{"compound": "Ba3Al2Te6", "space_group": "C2/c", "method": "DFT-HSE06", "computed smallest valence-to-conduction band separation at the same k-point [eV]": 2.49}
{"compound": "SiBCP", "space_group": "R3m", "method": "DFT-HSE06", "computed smallest valence-to-conduction band separation at the same k-point [eV]": 2.89}